Calculated properties

r2SCAN run on amorphous In-Zn oxide (In:Zn = 1:1), In atom (bonded to 6 O; to 5 O without the defect; 2.87 Å from the defect) at an O vacancy holding two H (charge +2; as one H on metal and a hydroxyl; the missing O was bonded to 4 In; nearest metals In at 2.0 Å, In at 2.1 Å, In at 2.4 Å, In at 2.6 Å and In at 3.5 Å) (remark: not checked against measurements; a learned potential made the glass; without the cell's charged background, about 0.2 eV higher per unit of positive charge; with the core hole its sign may differ) finished: In 1s binding energy shift in the initial-state approximation, relative to the In mean in the pristine film = 0.43 eV, initial-state In 1s core-level binding energy shift relative to the same atom in the defect-free structure = 0.18 eV